Task: estimate the r²SCAN+rVV10 with HSE06 band edges + a hydrogenic model with r²SCAN's band mass result for an Al-on-Cd substitution (Al_Cd) in hexagonal cadmium selenide (at the chemical-potential limit giving the lowest formation energy, Δμ(Al) = -0.44 eV, Δμ(Cd) = 0 eV (elemental references)) (remark: not checked against measurements).
Answer: formation energy with Fermi level at valence band top (charge 0) 0.21 eV

Q: What does r²SCAN with HSE06 band edges give for interstitial Cr in zinc-blende AlP (space group F-43m) (in the growth that favours it most, with chemical potentials relative to the elements of -0.06 eV for Cr) (remark: a lower state may be missing; the defect may not keep this charge in a larger cell; an unsure finite-size correction; not checked against measurements)?
A: The formation energy with Fermi level at valence band top (charge +3) is 0.30 eV.

Q: What does HSE06 give for La on C's site in 4H-SiC (space group P63mc) (on the 2b site with 4 Si neighbours at a mean 1.88 Å, with the pure elements as reservoirs) (remark: an unsure finite-size correction; a hybrid suits this metal reservoir poorly; not checked against measurements)?
A: The formation energy with Fermi level at valence band top (charge +5) is 7.13 eV.

Q: What does r²SCAN+rVV10 with HSE06 band edges + a hydrogenic model with r²SCAN's band mass give for a N substitutional (N_Te) in t-tellurium (at the chemical-potential limit giving the lowest formation energy, Δμ(N) = -1.03 eV, Δμ(Te) = 0 eV (elemental references)) (remark: an unsure finite-size correction; not checked against measurements)?
A: The formation energy with Fermi level at valence band top (charge 0) is 4.09 eV.